Q: What does HSE06 ΔSCF on r2SCAN geometries give for the complex formed by substitutional boron on the carbon site and substitutional germanium on the silicon site in 4H-SiC (4H polytype, charge -1, on the C site with 4 Si at 1.89 Å and the Si site with 4 C at 1.89 to 1.90 Å, atom: Ge with 1 B at 1.95 Å and 3 C at 1.97 to 1.98 Å, part of the defect) (remark: such values missed their lab check)?
A: The Ge 2p core-level binding energy shift relative to substitutional Ge on the Si site in charge state 0 is -1.09 eV.

Task: estimate the HSE06 ΔSCF on r2SCAN geometries result for the complex formed by substitutional germanium on the zirconium site and substitutional silicon on the zirconium site in monoclinic ZrO2 (#14) (charge -2, atom: Ge with 3 O at 1.89 to 2.32 Å, part of the defect) (remark: such values missed their lab check).
Answer: Ge 2p core-level binding energy shift relative to substitutional Ge on the Zr site in charge state 0 -1.72 eV

Task: estimate the HSE06 ΔSCF result for a Ge atom (bonded to 2 Si at 2.33 to 2.38 Å, 1 Al at 2.38 Å and 1 Ge at 2.42 Å; bonded to the added Al; 1.8 Å into the Si0.75Ge0.25 from the Si0.75Ge0.25/SiO2 interface at the channel's lower face) at a Si dangling bond (backed by two Ge and one O) with Al in place of the Si (charge 0; 0.7 Å into the Si0.75Ge0.25 from the Si0.75Ge0.25/SiO2 interface at the channel's lower face) in a stack of HfO2/SiO2 on Si0.75Ge0.25(001) strained to Si (remark: atoms' shifts narrowly missed their lab check; one small model of the interface; the alloy is an ordered stand-in).
Answer: Ge 2p core-level shift relative to the same atom in the defect-free structure -0.19 eV

Q: What does r2SCAN ΔSCF on HSE06 geometries give for a Ge atom (bonded to 3 Si at 2.38 to 2.40 Å and 1 Ge at 2.43 Å; 3.8 Å from the defect's centre; 0.7 Å into the Si0.5Ge0.5 from the interface) at a Ge vacancy (charge 0; 3.5 Å into the Si0.5Ge0.5 from the interface) in a stack of coherent epitaxial Si0.5Ge0.5 film on Si(001) (remark: atoms' shifts narrowly missed their lab check; one small model of the interface)?
A: The Ge 2p core-level shift relative to the same atom in the defect-free structure is -0.12 eV.

Q: What does PBEsol ΔSCF on r2SCAN geometries give for Cu on Si's site in zinc-blende SiGe (F-43m) (an ordered alloy, charge -3, atom: Ge with 1 Cu at 2.29 Å and 3 Si at 2.39 Å, 2.3 Å from the defect) (remark: such values missed their lab check; one k-point can split like atoms by about 0.3 eV)?
A: The binding-energy shift of the Ge 2p photoemission peak from its position in the defect-free material is -1.43 eV.

Q: What does PBEsol ΔSCF on HSE06 geometries give for a Ge atom (bonded to 1 F at 1.73 Å, 1 O at 1.74 Å and 2 Ge at 2.43 to 2.47 Å; bonded to the added F; 0.9 Å into the Ge from the interface) at a Ge dangling bond (backed by two Ge and one O) with added F (charge 0; 0.1 Å into the Ge from the interface) in a stack of GeO2 on (001)-oriented Ge (remark: atoms' shifts narrowly missed their lab check; one small model of the interface)?
A: The Ge 2p core-level shift relative to the same atom in the defect-free structure is 0.47 eV, the Ge 2p core-level shift in the initial-state approximation, with respect to the same atom in the absence of the defect is 0.30 eV and the final-state term of ΔE_B(Ge 2p) relative to the same atom in the defect-free model is 0.17 eV.